Relaxed structures from a DFT study of an Al vacancy near the interface of Si3N4 on the polar faces of Al0.25Ga0.75N

They can include metastable forms and reference structures, such as a clean host or a free molecule. Learned potentials proposed many of the starting structures, and made any amorphous part.

A periodic cell (Al19Ga55H21N146Si50, charge -3), relaxed in r2SCAN:
291
Lattice="11.4786 0 0 -0.4415 11.4701 0 -0.3003 -0.2072 23.7841" pbc="T T T"
H 7.454 10.328 0.028
N 9.953 1.149 0.34
N 0.038 6.678 0.528
N 1.808 0.236 0.626
N 9.177 4.417 0.683
N 6.989 2.006 0.83
N 6.101 5.028 0.785
N 10.585 9.695 0.844
N 4.384 11.07 0.792
N 3.836 2.719 0.855
N 0.789 3.695 0.854
N 8.32 7.37 0.938
N 5.272 8.043 0.934
N 2.162 8.826 0.875
N 3.141 5.791 0.992
N 7.53 10.42 1.031
Ga 8.798 2.462 1.199
Ga 10.161 7.887 1.327
Al 9.326 11.045 1.311
Ga 6.579 0.275 1.397
Ga 3.265 0.879 1.413
Ga 5.67 3.179 1.417
Ga 10.962 4.863 1.412
Ga 1.806 7.012 1.364
Al 0.895 10.208 1.374
Ga 2.542 4.076 1.462
Ga 7.853 5.564 1.454
Al 4.786 6.276 1.468
Ga 7.013 8.652 1.542
Ga 3.909 9.348 1.493
N 9.253 10.953 3.249
N 8.809 2.519 3.256
N 10.968 4.865 3.339
N 10.119 7.858 3.302
N 0.886 10.084 3.324
N 6.556 0.206 3.374
N 3.512 0.962 3.386
N 5.673 3.331 3.384
N 2.602 4.072 3.431
N 7.84 5.552 3.386
N 4.852 6.341 3.397
N 1.748 7.112 3.39
N 3.918 9.325 3.433
N 6.971 8.623 3.462
N 0.41 1.75 3.562
Ga 1.696 0.463 3.898
Ga 10.153 1.264 3.919
Ga 7.026 2.018 3.9
Ga 0.824 3.505 3.939
Ga 9.223 4.277 3.945
Al 3.059 5.832 3.91
Ga 10.576 9.677 3.911
Ga 3.903 2.754 3.979
Al 6.104 5.06 3.979
Ga -0.021 6.616 3.989
Ga 8.354 7.351 3.967
Al 5.238 8.093 4.01
Al 2.15 8.865 3.979
Ga 7.493 10.452 3.954
Ga 4.361 11.159 4.007
N 1.739 0.437 5.939
N 10.081 1.228 5.936
N 6.997 1.964 5.906
N 3.909 2.755 5.946
N 9.264 4.306 5.918
N 6.122 5.05 5.875
N 3.02 5.855 5.861
N 8.35 7.366 5.921
N 5.21 8.137 5.903
N 2.182 8.851 5.903
N 10.553 9.66 5.89
N 7.439 10.457 5.929
N 0.798 3.587 5.964
N -0.02 6.573 5.96
N 4.393 11.133 5.988
Al 6.565 0.219 6.514
Ga 0.404 1.745 6.464
Ga 8.77 2.501 6.508
Ga 5.681 3.258 6.519
Ga 2.582 4.06 6.513
Al 10.997 4.813 6.522
Ga 7.891 5.562 6.489
Ga 4.787 6.328 6.508
Al 1.736 7.1 6.48
Ga 10.129 7.887 6.521
Ga 6.994 8.652 6.491
Al 3.907 9.376 6.508
Ga 0.851 10.148 6.543
Ga 9.226 10.926 6.536
Ga 3.474 0.963 6.557
N 6.549 0.219 8.437
N 10.994 4.803 8.433
N 7.834 5.562 8.44
N 1.737 7.1 8.385
N 3.932 9.334 8.414
N 3.443 1.007 8.542
N 0.431 1.704 8.517
N 8.762 2.512 8.47
N 5.643 3.29 8.498
N 2.629 4.014 8.497
N 4.838 6.322 8.483
N 10.114 7.917 8.479
N 6.954 8.63 8.452
N 0.857 10.188 8.539
N 9.222 10.913 8.508
Ga 9.206 4.318 9.023
Al 6.116 5.037 9.041
Ga -0.03 6.61 9.018
Ga 8.324 7.366 9.005
Al 5.231 8.096 9.019
Al 1.726 0.463 9.145
Ga 10.108 1.244 9.082
Ga 6.989 2.002 9.083
Al 3.911 2.762 9.096
Ga 0.85 3.514 9.101
Ga 3.03 5.818 9.082
Ga 2.164 8.862 9.105
Ga 7.439 10.413 9.074
Ga 4.322 11.139 9.054
Ga 10.57 9.697 9.182
N 6.134 5.006 10.944
N 8.349 7.386 10.923
N 5.215 8.091 10.915
N 10.075 1.299 11.047
N 3.91 2.771 11.005
N 9.198 4.318 10.955
N 2.969 5.849 11.04
N -0.012 6.649 10.95
N 7.435 10.413 11.047
N 4.27 11.049 11.005
N 1.697 0.459 11.092
N 7.043 1.982 11.068
N 0.823 3.5 11.126
N 2.186 8.809 11.084
N 10.565 9.759 11.217
Ga 10.974 4.87 11.514
Ga 4.787 6.275 11.549
Ga 6.47 0.169 11.587
Al 0.358 1.712 11.637
Al 8.792 2.58 11.567
Ga 5.676 3.234 11.626
Ga 7.866 5.625 11.574
Ga 10.103 7.905 11.598
Ga 6.987 8.599 11.556
Al 3.932 9.271 11.601
Ga 3.485 0.973 11.696
Al 1.672 7.076 11.674
Ga 9.137 11.031 11.741
Ga 2.604 4.062 11.772
Ga 0.949 10.124 11.861
H 0.235 1.515 13.217
H 3.755 1.134 13.284
N 6.087 0.002 13.418
N 8.939 2.945 13.378
N 10.79 5.203 13.446
N 6.973 8.278 13.445
N 8.071 5.771 13.495
N 5.001 6.11 13.452
N 1.387 7.156 13.546
N 9.986 7.817 13.493
N 4.053 8.694 13.553
N 5.568 3.146 13.725
N 2.943 4.278 13.652
N 9.013 -0.001 13.803
N 1.569 9.835 13.817
H 6.539 3.393 13.95
H -0.021 4.535 13.867
Si 9.146 4.565 13.925
H 4.258 9.627 13.949
Si 8.389 7.416 14.004
Si 5.481 7.619 14.04
Si -0.22 6.841 14.115
Si 4.544 4.657 14.21
H 0.437 2.645 14.285
Si 2.376 8.347 14.317
Si 5.581 1.337 14.439
H 9.313 10.976 14.354
Si 6.947 11.188 14.486
Si 8.829 1.722 14.559
N 0.54 3.388 14.991
N 7.247 1.39 15.133
Si 2.161 3.899 15.115
Si 0.884 10.602 15.112
N 1.51 0.804 15.374
N 10.659 10.644 15.532
N 9.194 4.317 15.593
N 3.355 2.734 15.698
N 5.676 7.657 15.749
N 8.454 7.857 15.708
N 4.643 0.459 15.765
N 10.088 1.833 15.756
N 6.576 10.178 15.784
N 4.692 4.833 15.94
N -0.397 6.788 15.863
Si 10.608 3.453 16.022
N 2.794 8.044 16.001
Si -0.116 0.802 16.146
Si 3.006 1.176 16.146
H 9.037 5.107 16.204
N 1.934 5.254 16.236
Si 7.024 8.589 16.295
Si 4.356 7.925 16.747
N 1.274 10.018 16.747
Si 4.518 3.342 16.839
Si 9.793 7.582 16.752
Si 5.257 10.866 16.786
H 6.413 2.072 16.932
Si 0.484 5.747 17.008
Si 3.424 5.392 17.054
Si -0.378 10.199 17.159
N 4.229 9.573 17.377
N 11.062 4.205 17.457
Si 2.492 9.161 17.466
N 5.677 2.367 17.576
H 6.807 6.039 17.679
N 2.577 1.356 17.788
N 10.29 8.911 17.786
N -0.159 0.316 17.86
N 9.386 6.426 17.935
N 4.041 6.698 17.943
N 6.828 0.124 18.029
N 3.466 3.999 18.043
N 7.066 8.764 17.999
H 2.044 0.612 18.214
N 0.592 6.746 18.433
H 8.685 2.139 18.588
Si 7.914 5.985 18.648
Si 7.35 10.36 18.738
Si 2.654 2.73 18.809
N 9.632 2.202 18.948
Si 10.042 3.879 18.904
Si 5.877 1.281 19.023
N 8.334 4.42 19.188
Si 10.556 6.508 19.229
N 2.085 8.849 19.188
Si 10.35 0.688 19.302
N 8.964 10.666 19.329
Si 10.089 9.296 19.497
Si 6.478 8.117 19.572
Si 4.256 6.267 19.682
N 4.949 -0.066 19.797
N 1.28 3.02 19.821
Si 1.59 7.262 19.802
N 10.91 4.972 19.913
N 3.823 2.293 19.959
N 5.405 4.895 20.007
N 2.553 5.857 20.118
N 7.483 6.856 20.09
N 4.87 7.91 20.116
N 6.392 2.479 20.228
N 9.876 7.77 20.159
N 6.606 9.741 20.154
Si 7.099 4.046 20.31
N 2.125 0.327 20.368
N -0.05 9.894 20.439
Si 1.09 4.632 20.493
Si 1.696 10.072 20.452
Si 4.883 3.367 20.632
Si 3.759 0.738 20.669
Si 4.75 9.736 20.664
N 10.965 0.931 20.99
Si 1.101 1.593 20.95
H -0.411 10.711 20.96
Si 8.681 7.372 21.331
N 0.687 7.361 21.393
H 0.152 8.229 21.366
N 3.115 9.877 21.522
N 8.301 0.293 21.84
Si 7.218 10.106 21.755
N 7.342 4.325 22.037
N 8.171 8.753 22.148
H 7.499 0.836 22.181
N 0.743 4.819 22.172
N 9.535 6.035 22.207
N 5.494 10.138 22.24
N 4.092 0.95 22.327
N 4.5 3.641 22.279
Si 9.733 1.249 22.42
N 1.676 2.325 22.393
N 10.097 3.041 22.368
H 5.462 6.123 22.4
Si -0.168 6.236 22.521
Si 8.968 4.392 22.699
Si 5.76 4.738 22.824
Si 4.025 10.829 22.845
Si 3.398 2.397 22.932
Si 0.365 3.335 22.988
H 1.917 8.656 23.638
H 10.27 9.496 23.604
H 7.959 7.301 23.71
H 4.996 7.896 23.698

A periodic cell (Al19Ga55H21N146Si50, charge -2, net moment 1 μB), relaxed in r2SCAN:
291
Lattice="11.4786 0 0 -0.4415 11.4701 0 -0.3003 -0.2072 23.7841" pbc="T T T"
H 7.385 10.331 0.022
N 9.977 1.144 0.338
N 0.034 6.695 0.529
N 1.927 0.149 0.584
N 9.171 4.424 0.682
N 6.986 2.012 0.819
N 3.825 2.732 0.85
N 0.785 3.697 0.849
N 6.093 5.041 0.781
N 10.567 9.713 0.844
N 4.334 11.086 0.785
N 8.308 7.38 0.932
N 5.261 8.055 0.926
N 2.149 8.873 0.86
N 3.13 5.82 0.977
N 7.491 10.427 1.022
Ga 8.801 2.467 1.196
Ga 10.143 7.885 1.329
Al 9.28 11.046 1.306
Ga 6.566 0.292 1.405
Ga 3.368 0.925 1.45
Ga 5.68 3.201 1.413
Ga 10.956 4.868 1.412
Ga 1.793 7.032 1.366
Al 0.845 10.152 1.424
Ga 2.532 4.108 1.458
Ga 7.847 5.571 1.453
Al 4.779 6.286 1.467
Ga 7.001 8.654 1.547
Ga 3.913 9.344 1.499
N 8.809 2.521 3.248
N 9.237 10.957 3.24
N 10.966 4.865 3.335
N 10.113 7.865 3.299
N 0.875 10.101 3.324
N 6.541 0.215 3.371
N 3.499 0.966 3.387
N 5.668 3.336 3.377
N 2.595 4.081 3.422
N 7.833 5.559 3.382
N 4.842 6.348 3.392
N 1.74 7.127 3.381
N 3.908 9.334 3.431
N 0.42 1.735 3.47
N 6.96 8.629 3.462
Ga 10.16 1.269 3.909
Ga 7.025 2.027 3.907
Ga 0.817 3.494 3.929
Ga 9.217 4.283 3.944
Al 3.05 5.842 3.916
Ga 10.553 9.681 3.922
Ga 1.69 0.474 3.956
Ga 3.9 2.773 3.985
Al 6.097 5.068 3.98
Ga -0.028 6.617 3.99
Ga 8.345 7.355 3.972
Al 5.23 8.096 4.017
Al 2.143 8.871 3.991
Ga 7.479 10.457 3.96
Ga 4.358 11.161 4.024
N 10.088 1.236 5.92
N 6.993 1.97 5.903
N 3.902 2.76 5.941
N 0.789 3.578 5.946
N 9.257 4.311 5.912
N 6.114 5.057 5.872
N 3.01 5.862 5.858
N 8.343 7.373 5.919
N 5.2 8.144 5.903
N 2.173 8.861 5.903
N 10.547 9.666 5.889
N 7.431 10.465 5.927
N 1.729 0.448 5.95
N -0.026 6.577 5.955
N 4.383 11.141 5.989
Al 6.56 0.226 6.522
Ga 0.394 1.754 6.507
Ga 8.769 2.506 6.507
Ga 5.677 3.266 6.524
Ga 2.571 4.065 6.515
Al 10.992 4.814 6.518
Ga 7.885 5.567 6.492
Ga 4.78 6.333 6.514
Al 1.728 7.106 6.487
Ga 10.121 7.89 6.526
Ga 6.987 8.658 6.498
Al 3.9 9.381 6.518
Ga 9.22 10.935 6.538
Ga 3.471 0.974 6.574
Ga 0.842 10.151 6.56
N 6.542 0.226 8.438
N 10.991 4.807 8.427
N 7.829 5.567 8.438
N 1.731 7.108 8.386
N 3.925 9.341 8.417
N 3.435 1.014 8.546
N 0.424 1.711 8.527
N 8.758 2.516 8.465
N 5.636 3.296 8.496
N 2.621 4.02 8.493
N 4.831 6.328 8.483
N 10.109 7.923 8.479
N 6.948 8.637 8.453
N 0.85 10.196 8.542
N 9.216 10.922 8.504
Ga 9.201 4.323 9.024
Al 6.11 5.044 9.045
Ga -0.037 6.615 9.022
Ga 8.318 7.372 9.01
Al 5.225 8.102 9.025
Ga 10.097 1.249 9.095
Ga 6.984 2.01 9.088
Al 3.904 2.771 9.103
Ga 0.845 3.524 9.114
Ga 3.024 5.825 9.086
Ga 2.158 8.867 9.114
Ga 7.433 10.42 9.079
Ga 4.316 11.145 9.064
Al 1.721 0.468 9.16
Ga 10.561 9.703 9.19
N 6.128 5.013 10.945
N 8.342 7.393 10.924
N 5.209 8.098 10.917
N 3.904 2.778 11.008
N 9.192 4.324 10.954
N 2.963 5.854 11.041
N -0.018 6.655 10.951
N 7.429 10.421 11.049
N 4.264 11.057 11.01
N 1.69 0.466 11.098
N 10.068 1.306 11.052
N 7.037 1.99 11.068
N 0.817 3.507 11.13
N 2.18 8.816 11.087
N 10.558 9.766 11.218
Ga 10.967 4.877 11.52
Ga 6.465 0.177 11.592
Al 0.351 1.719 11.646
Al 8.786 2.588 11.573
Ga 5.671 3.242 11.631
Ga 7.861 5.631 11.577
Ga 4.781 6.282 11.554
Ga 10.097 7.911 11.602
Ga 6.981 8.606 11.56
Al 3.927 9.277 11.607
Ga 3.478 0.98 11.705
Al 1.667 7.082 11.677
Ga 2.599 4.069 11.779
Ga 9.13 11.037 11.751
Ga 0.942 10.13 11.868
H 0.227 1.522 13.225
H 3.744 1.141 13.29
N 6.082 0.012 13.422
N 8.933 2.953 13.382
N 10.784 5.211 13.449
N 6.967 8.288 13.448
N 8.065 5.779 13.496
N 4.996 6.118 13.455
N 1.382 7.163 13.549
N 9.981 7.826 13.495
N 4.047 8.703 13.556
N 5.564 3.154 13.728
N 2.939 4.286 13.657
N 9.008 0.007 13.806
N 1.564 9.843 13.819
H -0.027 4.543 13.87
Si 9.139 4.574 13.93
H 6.535 3.402 13.952
Si 8.383 7.424 14.006
Si 5.476 7.627 14.043
H 4.252 9.636 13.953
Si -0.226 6.849 14.118
Si 4.541 4.665 14.213
H 0.432 2.655 14.29
Si 2.37 8.355 14.319
Si 5.579 1.347 14.443
H 9.309 10.984 14.357
Si 6.943 11.195 14.489
Si 8.824 1.731 14.563
N 0.536 3.397 14.996
N 7.242 1.397 15.139
Si 2.157 3.907 15.119
Si 0.879 10.612 15.113
N 1.506 0.814 15.378
N 10.654 10.654 15.532
N 9.188 4.327 15.597
N 3.352 2.744 15.704
N 8.448 7.866 15.71
N 4.638 0.469 15.77
N 10.081 1.843 15.762
N 5.671 7.665 15.752
N 6.572 10.186 15.788
N 4.689 4.842 15.945
N -0.401 6.797 15.866
Si 10.602 3.463 16.025
N 2.79 8.054 16.004
Si -0.121 0.812 16.146
Si 3.002 1.186 16.149
H 9.031 5.118 16.207
N 1.93 5.263 16.241
Si 7.019 8.597 16.297
Si 4.352 7.935 16.749
N 1.268 10.028 16.75
Si 4.515 3.352 16.843
Si 9.788 7.59 16.751
Si 5.251 10.873 16.786
H 6.406 2.078 16.933
Si 0.48 5.757 17.009
Si 3.421 5.402 17.056
Si -0.384 10.207 17.158
N 4.225 9.582 17.383
N 11.057 4.215 17.462
Si 2.488 9.171 17.463
N 5.673 2.375 17.583
H 6.795 6.052 17.687
N 2.572 1.365 17.793
N 10.284 8.919 17.788
N -0.165 0.323 17.862
N 9.378 6.437 17.937
N 4.036 6.708 17.948
N 6.826 0.131 18.033
N 3.464 4.01 18.049
N 7.061 8.771 18.003
H 2.022 0.626 18.208
N 0.586 6.755 18.437
H 8.701 2.144 18.532
Si 7.907 5.997 18.651
Si 7.347 10.366 18.738
Si 2.645 2.742 18.808
Si 10.035 3.889 18.906
Si 5.884 1.287 19.022
N 9.622 2.211 18.955
N 8.327 4.43 19.19
Si 10.548 6.518 19.228
N 2.083 8.858 19.189
Si 10.341 0.696 19.297
N 8.958 10.673 19.335
Si 10.086 9.304 19.495
Si 6.473 8.126 19.573
Si 4.248 6.279 19.682
N 4.946 -0.053 19.806
N 1.271 3.031 19.827
Si 1.584 7.273 19.801
N 10.901 4.982 19.918
N 3.8 2.312 19.976
N 5.4 4.909 20.015
N 2.546 5.867 20.122
N 7.478 6.868 20.098
N 4.864 7.923 20.122
N 6.38 2.489 20.233
N 9.874 7.779 20.163
N 6.601 9.751 20.159
Si 7.092 4.056 20.307
N 2.117 0.335 20.372
N -0.055 9.903 20.443
Si 1.69 10.08 20.444
Si 1.084 4.648 20.488
Si 4.874 3.381 20.629
Si 3.749 0.754 20.664
Si 4.749 9.742 20.662
Si 1.091 1.605 20.942
N 10.957 0.94 20.991
H -0.417 10.724 20.954
Si 8.677 7.385 21.331
N 0.685 7.376 21.4
H 0.144 8.239 21.366
N 3.11 9.887 21.529
N 8.293 0.309 21.844
Si 7.223 10.118 21.753
N 7.335 4.336 22.038
H 7.487 0.857 22.161
N 0.741 4.83 22.172
N 9.53 6.047 22.213
N 8.177 8.769 22.156
N 5.496 10.147 22.25
N 4.072 0.959 22.332
N 4.492 3.656 22.281
Si 9.728 1.258 22.407
N 1.657 2.316 22.407
N 10.088 3.05 22.37
H 5.454 6.141 22.401
Si -0.173 6.248 22.516
Si 8.959 4.405 22.696
Si 5.754 4.755 22.817
Si 4.029 10.841 22.824
Si 3.392 2.418 22.917
Si 0.352 3.351 22.979
H 1.909 8.672 23.623
H 10.247 9.505 23.603
H 7.948 7.315 23.704
H 4.989 7.906 23.689

A periodic cell (Al19Ga55H21N146Si50, charge -1), relaxed in r2SCAN:
291
Lattice="11.4786 0 0 -0.4415 11.4701 0 -0.3003 -0.2072 23.7841" pbc="T T T"
H 7.305 10.345 0.012
N 9.993 1.145 0.338
N 0.054 6.756 0.509
N 1.783 11.099 0.494
N 9.176 4.433 0.678
N 2.207 9.504 0.674
N 7.015 2.037 0.809
N 3.801 2.669 0.843
N 0.785 3.711 0.839
N 6.075 5.033 0.776
N 10.484 9.708 0.835
N 4.488 11.118 0.777
N 3.126 5.82 0.94
N 8.284 7.365 0.915
N 5.242 8.053 0.9
N 7.482 10.416 1.005
Ga 8.821 2.477 1.194
Ga 10.104 7.873 1.326
Al 9.226 11.055 1.294
Ga 6.625 0.324 1.42
Ga 3.451 0.804 1.406
Ga 5.682 3.186 1.407
Ga 10.931 4.825 1.426
Ga 7.831 5.558 1.448
Ga 1.723 6.868 1.423
Ga 2.536 4.063 1.451
Al 4.777 6.288 1.458
Ga 6.994 8.651 1.535
Ga 3.99 9.408 1.481
Al 0.641 10.201 1.52
N 8.813 2.522 3.246
N 9.221 10.956 3.232
N 3.483 0.939 3.348
N 10.964 4.863 3.337
N 10.095 7.86 3.292
N 0.831 10.104 3.349
N 6.545 0.223 3.378
N 0.418 1.725 3.428
N 5.66 3.326 3.366
N 2.594 4.079 3.404
N 7.823 5.551 3.374
N 4.829 6.344 3.376
N 1.731 7.133 3.351
N 6.947 8.626 3.448
N 3.897 9.336 3.401
Ga 10.159 1.266 3.912
Ga 7.029 2.03 3.918
Ga 0.815 3.48 3.93
Al 3.057 5.83 3.929
Ga 1.686 0.487 3.98
Ga 3.896 2.754 3.967
Ga 9.208 4.28 3.952
Al 6.088 5.06 3.974
Ga -0.057 6.617 3.999
Ga 8.323 7.347 3.973
Al 5.22 8.093 4.009
Al 2.138 8.884 3.976
Ga 10.504 9.673 3.956
Ga 7.467 10.455 3.968
Ga 4.361 11.164 4.025
N 3.001 5.858 5.848
N 1.724 0.444 5.949
N 10.088 1.23 5.914
N 6.992 1.968 5.902
N 3.896 2.748 5.92
N 0.786 3.568 5.933
N 9.254 4.309 5.91
N 6.105 5.052 5.861
N -0.028 6.575 5.945
N 8.335 7.366 5.913
N 5.192 8.14 5.889
N 2.167 8.856 5.88
N 10.534 9.659 5.899
N 7.426 10.459 5.926
N 4.378 11.136 5.979
Al 6.556 0.223 6.524
Ga 0.388 1.749 6.525
Ga 8.768 2.502 6.512
Ga 5.67 3.261 6.523
Ga 2.568 4.054 6.514
Al 10.99 4.806 6.518
Ga 7.876 5.56 6.495
Ga 4.777 6.33 6.514
Al 1.724 7.104 6.491
Ga 10.11 7.881 6.537
Ga 6.979 8.653 6.502
Al 3.895 9.376 6.517
Ga 3.469 0.969 6.58
Ga 0.835 10.144 6.563
Ga 9.21 10.935 6.55
N 6.539 0.22 8.434
N 10.992 4.799 8.42
N 7.826 5.559 8.434
N 1.729 7.102 8.381
N 6.945 8.63 8.449
N 3.922 9.335 8.409
N 3.433 1.007 8.541
N 0.422 1.704 8.526
N 8.758 2.509 8.462
N 5.632 3.289 8.489
N 2.62 4.012 8.484
N 4.829 6.322 8.475
N 10.106 7.914 8.478
N 0.848 10.188 8.536
N 9.213 10.916 8.506
Ga 9.201 4.317 9.026
Al 6.108 5.036 9.046
Ga -0.037 6.606 9.026
Ga 8.314 7.363 9.014
Al 5.222 8.095 9.027
Ga 10.094 1.243 9.103
Ga 6.982 2.004 9.089
Al 3.904 2.763 9.106
Ga 0.845 3.518 9.12
Ga 3.023 5.817 9.087
Ga 2.157 8.86 9.118
Ga 7.429 10.413 9.084
Ga 4.315 11.138 9.068
Al 1.719 0.459 9.163
Ga 10.559 9.696 9.195
N 6.129 5.003 10.942
N -0.015 6.646 10.949
N 8.344 7.384 10.923
N 5.21 8.089 10.915
N 3.905 2.768 11.006
N 9.195 4.316 10.951
N 2.965 5.844 11.036
N 7.43 10.413 11.048
N 4.265 11.049 11.008
N 1.69 0.455 11.093
N 10.07 1.298 11.053
N 7.039 1.983 11.064
N 0.821 3.498 11.128
N 2.182 8.807 11.084
N 10.559 9.757 11.215
Ga 10.969 4.868 11.522
Ga 6.466 0.17 11.592
Al 0.354 1.709 11.648
Al 8.788 2.58 11.574
Ga 5.672 3.232 11.633
Ga 7.862 5.622 11.579
Ga 4.784 6.273 11.554
Ga 10.099 7.902 11.601
Ga 6.983 8.598 11.561
Al 3.93 9.269 11.61
Ga 3.477 0.971 11.709
Al 1.671 7.073 11.677
Ga 2.604 4.059 11.781
Ga 9.132 11.029 11.755
Ga 0.945 10.121 11.87
H 0.232 1.51 13.226
H 3.721 1.124 13.288
N 6.091 0.01 13.422
N 8.94 2.944 13.382
N 10.792 5.2 13.448
N 6.976 8.279 13.446
N 8.073 5.769 13.495
N 5.004 6.108 13.452
N 1.392 7.152 13.546
N 9.99 7.815 13.492
N 4.056 8.693 13.555
N 5.575 3.143 13.727
N 2.951 4.274 13.656
N 9.02 -0.003 13.802
N 1.573 9.833 13.814
H 6.547 3.393 13.945
H -0.018 4.532 13.869
Si 9.147 4.564 13.931
Si 8.393 7.413 14.003
Si 5.486 7.617 14.041
H 4.261 9.626 13.953
Si -0.215 6.839 14.114
Si 4.553 4.655 14.213
H 0.443 2.646 14.29
Si 2.38 8.344 14.317
H 9.319 10.973 14.354
Si 5.6 1.343 14.451
Si 6.954 11.185 14.485
Si 8.837 1.722 14.563
N 0.548 3.388 14.995
N 7.258 1.386 15.143
Si 2.17 3.895 15.118
Si 0.893 10.606 15.108
N 1.521 0.807 15.376
N 10.667 10.647 15.528
N 9.2 4.317 15.598
N 3.367 2.735 15.706
N 5.683 7.653 15.75
N 8.462 7.854 15.706
N 4.655 0.463 15.772
N 10.094 1.834 15.762
N 6.585 10.175 15.784
N 4.705 4.832 15.944
N -0.387 6.786 15.862
Si 10.615 3.455 16.024
N 2.803 8.046 16.003
Si -0.106 0.805 16.142
Si 3.016 1.177 16.148
H 9.042 5.109 16.208
N 1.947 5.252 16.239
Si 7.032 8.585 16.289
Si 9.802 7.58 16.745
Si 4.366 7.925 16.747
N 1.283 10.023 16.746
Si 4.532 3.342 16.843
Si 5.267 10.863 16.782
H 6.425 2.071 16.932
Si 0.496 5.747 17.002
Si 3.436 5.39 17.054
Si -0.369 10.197 17.151
N 4.242 9.573 17.381
N 11.073 4.204 17.463
Si 2.505 9.166 17.455
N 5.694 2.368 17.585
H 6.808 6.04 17.693
N 2.584 1.354 17.794
N 10.303 8.908 17.784
N -0.15 0.313 17.86
N 9.394 6.427 17.933
N 4.051 6.698 17.947
N 6.85 0.12 18.028
N 7.08 8.757 17.996
N 3.482 4 18.052
H 2.025 0.619 18.201
N 0.605 6.744 18.432
H 8.73 2.134 18.505
Si 7.926 5.987 18.649
Si 7.37 10.353 18.727
Si 2.662 2.731 18.807
Si 10.053 3.879 18.905
Si 5.911 1.277 19.017
N 9.637 2.201 18.959
N 8.346 4.422 19.195
Si 10.566 6.507 19.217
N 2.104 8.851 19.185
Si 10.355 0.684 19.29
N 8.978 10.659 19.335
Si 10.109 9.293 19.489
Si 6.495 8.113 19.563
Si 4.265 6.27 19.676
N 4.972 -0.062 19.802
N 1.293 3.021 19.84
Si 1.606 7.266 19.786
N 10.921 4.975 19.919
N 3.812 2.301 19.98
N 5.415 4.899 20.024
N 2.562 5.858 20.12
N 7.5 6.859 20.098
N 4.887 7.911 20.117
N 6.395 2.479 20.239
N 9.901 7.767 20.159
N 6.628 9.737 20.15
Si 7.104 4.048 20.304
N 2.134 0.323 20.374
N -0.032 9.89 20.444
Si 1.714 10.068 20.441
Si 1.108 4.644 20.479
Si 4.888 3.368 20.627
Si 4.777 9.728 20.649
Si 3.769 0.738 20.655
Si 1.103 1.589 20.937
N 10.968 0.932 20.992
H -0.397 10.708 20.956
Si 8.701 7.38 21.322
N 0.713 7.375 21.394
H 0.169 8.238 21.357
N 3.146 9.882 21.523
Si 7.258 10.106 21.739
N 8.313 0.301 21.841
N 7.344 4.335 22.04
H 7.498 0.849 22.133
N 0.765 4.823 22.17
N 9.555 6.043 22.218
N 8.213 8.762 22.157
N 5.534 10.13 22.237
N 4.095 0.95 22.324
N 4.494 3.647 22.283
Si 9.738 1.252 22.395
N 1.649 2.269 22.433
N 10.096 3.048 22.371
H 5.458 6.14 22.401
Si -0.147 6.251 22.487
Si 8.97 4.407 22.686
Si 5.757 4.75 22.805
Si 4.085 10.842 22.812
Si 3.4 2.398 22.902
Si 0.352 3.347 22.964
H 1.906 8.977 23.489
H 10.189 9.497 23.594
H 7.93 7.307 23.687
H 4.981 7.9 23.663
